First-principles data

Q: What does GLLB-SC give for a sheet of WTeSe (+2.25% biaxial strain in its plane)?
A: The theoretical direct band gap is 1.618 eV.